Formula; Symmetry; Case; Functional; Work function φ [eV]
TmFe4B; P6/mmm; (10-11) surface, ending in half a plane of Tm over Fe; DFT-r2SCAN; 3.66
ScRhGe; P-62m; (11-21) surface, ending in 2 Ge over 2 Sc; DFT-r2SCAN; 4.10